Computed values

Zr2Ni2Sn intermetallic (space group #136), r2SCAN structure / hybrid DFT (HSE06) / ballistic conductance per unit area across the (001) plane: 0.312 ×10¹⁵ S/m² / ballistic conductance per unit area across the (100) plane: 0.216 ×10¹⁵ S/m² / ballistic conductance per unit area across the (110) plane: 0.206 ×10¹⁵ S/m² / ballistic conductance per unit area across the (101) plane: 0.274 ×10¹⁵ S/m² / ballistic conductance per unit area across the (111) plane: 0.258 ×10¹⁵ S/m²
NbNiAs2 (space group Pnma), r2SCAN structure, axes b < a < c / LAK / ballistic conductance per unit area across the (111) plane: 0.322 ×10¹⁵ S/m²
SrPd2Bi2 intermetallic (space group #129), r2SCAN structure / hybrid DFT (HSE06) (remark: without dispersion, so weakly bound layers or chains may lie too far apart) / ballistic conductance per unit area across the (001) plane: 0.189 ×10¹⁵ S/m² / ballistic conductance per unit area across the (100) plane: 0.451 ×10¹⁵ S/m² / ballistic conductance per unit area across the (110) plane: 0.440 ×10¹⁵ S/m² / ballistic conductance per unit area across the (101) plane: 0.427 ×10¹⁵ S/m² / ballistic conductance per unit area across the (111) plane: 0.425 ×10¹⁵ S/m²
stage-1 C8Rb, r2SCAN structure, axes a < b < c / DFT (r2SCAN) / ballistic conductance per unit area across the (001) plane: 0.0752 ×10¹⁵ S/m² / ballistic conductance per unit area across the (100) plane: 0.431 ×10¹⁵ S/m² / ballistic conductance per unit area across the (010) plane: 0.412 ×10¹⁵ S/m² / ballistic conductance per unit area across the (110) plane: 0.413 ×10¹⁵ S/m² / ballistic conductance per unit area across the (101) plane: 0.422 ×10¹⁵ S/m² / ballistic conductance per unit area across the (011) plane: 0.387 ×10¹⁵ S/m²
Li2AgIn intermetallic (space group #216), r2SCAN structure / r²SCAN + SOC / ballistic conductance per unit area across the (001) plane: 0.768 ×10¹⁵ S/m² / ballistic conductance per unit area across the (110) plane: 0.748 ×10¹⁵ S/m² / ballistic conductance per unit area across the (111) plane: 0.772 ×10¹⁵ S/m²
YAu2 intermetallic (space group #139) / r²SCAN + SOC (remark: not checked against measurements) / ballistic conductance per unit area across the (001) plane: 0.468 ×10¹⁵ S/m² / ballistic conductance per unit area across the (100) plane: 0.432 ×10¹⁵ S/m² / ballistic conductance per unit area across the (110) plane: 0.447 ×10¹⁵ S/m² / ballistic conductance per unit area across the (101) plane: 0.450 ×10¹⁵ S/m² / ballistic conductance per unit area across the (111) plane: 0.454 ×10¹⁵ S/m² / average Sharvin conductance per unit area over all plane orientations: 0.462 ×10¹⁵ S/m²
BaAg (space group Pnma), r2SCAN structure, axes b < c < a / r²SCAN + SOC / ballistic conductance per unit area across the (111) plane: 0.268 ×10¹⁵ S/m²
LaRe2Si2 (lanthanum rhenium silicide) (space group #74), r2SCAN structure, axes a < b < c / LAK / ballistic conductance per unit area across the (001) plane: 0.0928 ×10¹⁵ S/m² / ballistic conductance per unit area across the (100) plane: 0.296 ×10¹⁵ S/m² / ballistic conductance per unit area across the (010) plane: 0.242 ×10¹⁵ S/m² / ballistic conductance per unit area across the (110) plane: 0.273 ×10¹⁵ S/m² / ballistic conductance per unit area across the (101) plane: 0.293 ×10¹⁵ S/m² / ballistic conductance per unit area across the (011) plane: 0.238 ×10¹⁵ S/m²
YRh5 (space group P6/mmm) / r²SCAN + SOC (remark: not checked against measurements; the lattice has imaginary phonons at 295 K in one or more functionals) / ballistic conductance per unit area across the (0001) plane: 1.03 ×10¹⁵ S/m² / ballistic conductance per unit area across the (10-10) plane: 0.799 ×10¹⁵ S/m² / ballistic conductance per unit area across the (11-20) plane: 0.831 ×10¹⁵ S/m² / ballistic conductance per unit area across the (10-11) plane: 1.01 ×10¹⁵ S/m² / average Sharvin conductance per unit area over all plane orientations: 0.942 ×10¹⁵ S/m²
K2SrIn7 intermetallic (space group #63), r2SCAN structure, axes a < b < c / DFT (r2SCAN) / ballistic conductance per unit area across the (001) plane: 0.147 ×10¹⁵ S/m² / ballistic conductance per unit area across the (100) plane: 0.201 ×10¹⁵ S/m² / ballistic conductance per unit area across the (010) plane: 0.160 ×10¹⁵ S/m² / ballistic conductance per unit area across the (110) plane: 0.196 ×10¹⁵ S/m² / ballistic conductance per unit area across the (101) plane: 0.200 ×10¹⁵ S/m² / ballistic conductance per unit area across the (011) plane: 0.167 ×10¹⁵ S/m²
LuPtGe (space group Pnma), r2SCAN structure, axes b < a < c / DFT-PBEsol / ballistic conductance per unit area across the (001) plane: 0.338 ×10¹⁵ S/m² / ballistic conductance per unit area across the (100) plane: 0.405 ×10¹⁵ S/m² / ballistic conductance per unit area across the (010) plane: 0.552 ×10¹⁵ S/m² / ballistic conductance per unit area across the (110) plane: 0.507 ×10¹⁵ S/m² / ballistic conductance per unit area across the (101) plane: 0.382 ×10¹⁵ S/m² / ballistic conductance per unit area across the (011) plane: 0.513 ×10¹⁵ S/m²
ZrNiAl intermetallic (space group #189), r2SCAN structure / r²SCAN + SOC / ballistic conductance per unit area across the (0001) plane: 0.574 ×10¹⁵ S/m² / ballistic conductance per unit area across the (10-10) plane: 0.122 ×10¹⁵ S/m² / ballistic conductance per unit area across the (11-20) plane: 0.122 ×10¹⁵ S/m² / ballistic conductance per unit area across the (10-11) plane: 0.500 ×10¹⁵ S/m²
Li4La3Ge4 (lithium lanthanum germanide) (space group #71), r2SCAN structure, axes a < b < c / r²SCAN + SOC / ballistic conductance per unit area across the (111) plane: 0.243 ×10¹⁵ S/m²
Na3Pt4Ge4 (space group I-43m), r2SCAN structure / r²SCAN + SOC / ballistic conductance per unit area across the (001) plane: 0.273 ×10¹⁵ S/m² / ballistic conductance per unit area across the (110) plane: 0.274 ×10¹⁵ S/m² / ballistic conductance per unit area across the (111) plane: 0.286 ×10¹⁵ S/m²
Li13Sn5 (space group P-3m1), r2SCAN structure / r²SCAN + SOC / ballistic conductance per unit area across the (0001) plane: 0.207 ×10¹⁵ S/m² / ballistic conductance per unit area across the (10-10) plane: 0.329 ×10¹⁵ S/m² / ballistic conductance per unit area across the (11-20) plane: 0.326 ×10¹⁵ S/m² / ballistic conductance per unit area across the (10-11) plane: 0.321 ×10¹⁵ S/m²
Pt2ZrIn (space group Fm-3m), r2SCAN structure / hybrid DFT (HSE06) (remark: the lattice has imaginary phonons at 295 K in one or more functionals) / ballistic conductance per unit area across the (001) plane: 0.658 ×10¹⁵ S/m² / ballistic conductance per unit area across the (110) plane: 0.721 ×10¹⁵ S/m² / ballistic conductance per unit area across the (111) plane: 0.775 ×10¹⁵ S/m²
HfRuSi (space group Ima2), r2SCAN structure, axes c < a < b / r²SCAN + SOC / ballistic conductance per unit area across the (111) plane: 0.277 ×10¹⁵ S/m²
LaPtIn intermetallic (space group #189), r2SCAN structure / r²SCAN + SOC / ballistic conductance per unit area across the (0001) plane: 0.453 ×10¹⁵ S/m² / ballistic conductance per unit area across the (10-10) plane: 0.278 ×10¹⁵ S/m² / ballistic conductance per unit area across the (11-20) plane: 0.277 ×10¹⁵ S/m² / ballistic conductance per unit area across the (10-11) plane: 0.419 ×10¹⁵ S/m²
NbIr intermetallic (space group #51) / DFT-PBEsol (remark: not checked against measurements; the lattice has imaginary phonons at 295 K in one or more functionals) / ballistic conductance per unit area across the (111) plane: 1.02 ×10¹⁵ S/m² / average Sharvin conductance per unit area over all plane orientations: 0.926 ×10¹⁵ S/m²
ZrReSi (zirconium rhenium silicide) (space group #189), r2SCAN structure / LAK / ballistic conductance per unit area across the (0001) plane: 0.279 ×10¹⁵ S/m² / ballistic conductance per unit area across the (10-10) plane: 0.133 ×10¹⁵ S/m² / ballistic conductance per unit area across the (11-20) plane: 0.139 ×10¹⁵ S/m² / ballistic conductance per unit area across the (10-11) plane: 0.262 ×10¹⁵ S/m²
Nb2B3 (niobium boride) (space group #63) / r²SCAN + SOC (remark: not checked against measurements) / ballistic conductance per unit area across the (111) plane: 0.727 ×10¹⁵ S/m² / average Sharvin conductance per unit area over all plane orientations: 0.691 ×10¹⁵ S/m²
Na2AuSn3 (space group P63/mmc), r2SCAN structure / hybrid DFT (HSE06) / ballistic conductance per unit area across the (0001) plane: 0.0986 ×10¹⁵ S/m² / ballistic conductance per unit area across the (10-10) plane: 0.0980 ×10¹⁵ S/m² / ballistic conductance per unit area across the (11-20) plane: 0.102 ×10¹⁵ S/m² / ballistic conductance per unit area across the (10-11) plane: 0.0961 ×10¹⁵ S/m²
Li2La2Si3 (lithium lanthanum silicide) (space group #63), r2SCAN structure, axes a < c < b / hybrid DFT (HSE06) / ballistic conductance per unit area across the (111) plane: 0.101 ×10¹⁵ S/m²
BaCu2P4 (space group Fddd), r2SCAN structure, axes a < b < c / hybrid DFT (HSE06) (remark: its Fermi surface is small, so slight doping could change this greatly) / ballistic conductance per unit area across the (001) plane: 0.0255 ×10¹⁵ S/m² / ballistic conductance per unit area across the (100) plane: 0.0232 ×10¹⁵ S/m² / ballistic conductance per unit area across the (010) plane: 0.0254 ×10¹⁵ S/m² / ballistic conductance per unit area across the (110) plane: 0.0245 ×10¹⁵ S/m² / ballistic conductance per unit area across the (101) plane: 0.0236 ×10¹⁵ S/m² / ballistic conductance per unit area across the (011) plane: 0.0258 ×10¹⁵ S/m²